Au5In (P-62m); LDA; V/N: 17.2 Å³ per atom